Computed values

When Zr3N2 (space group R-3m, rhombohedral) (uniaxial strain ε = -1.2% along [1-100]) is calculated with PET-MAD-S 1.6 (machine-learned potential) (remark: without LO-TO splitting), the highest phonon wavenumber at q = 0 (without LO–TO splitting) is 468 cm-1. We ran r2SCAN+D3(BJ) on ordered GaBr2I0.5Cl0.5 (space group Cm, monoclinic) (remark: without LO-TO splitting) and found that its highest phonon wavenumber at q = 0 (without LO–TO splitting) is 259 cm-1. Measurements on Mo3Ge (Pm-3n) find a formation enthalpy of -21 kJ/mol, or -0.0544 eV/atom. We ran r2SCAN on A15 Mo3Ge (space group Pm-3n) and found that its formation energy from the elements is -0.16 eV per atom. When Hf2S (dihafnium sulfide) (space group P63/mmc, hexagonal) (-1.2% equibiaxial strain in (10-10)) is calculated with HSE06, the average volume per atom is 19.1 Å³/atom. When BaYZn4 (space group Immm, orthorhombic) (with the lattice vectors of CaYZn4) is calculated with HISS, the calculated VBM–CBM gap is 0.00 eV. We ran r2SCAN+D3(BJ)-ATM on ordered AlSBr0.25Cl0.25I0.5 (space group P1, triclinic) and found that its calculated VBM–CBM gap is 2.31 eV. We ran rev-vdW-DF2 on Ru4CuPtAl6 (space group C2/m, monoclinic) and found that its formation energy from the elements is -0.72 eV per atom. When ordered In0.25Ga0.5Al0.25As (space group Pmm2, orthorhombic) is calculated with LDA (remark: without LO-TO splitting), the highest phonon wavenumber at q = 0 (without LO–TO splitting) is 373 cm-1.